First-principles data

At the DFT-r2SCAN level, Y5Sn in Cmmm, #65 shows a second-order elastic constant C11 of 69.6 GPa, a second-order elastic constant C12 of 31.9 GPa, a second-order elastic constant C13 of 34.3 GPa, a second-order elastic constant C22 of 75.3 GPa, a second-order elastic constant C23 of 30.1 GPa and a second-order elastic constant C33 of 68.4 GPa.